In2Au2Sn (P2_1/m) / DFT-HSE06 / computed band gap: 0.00 eV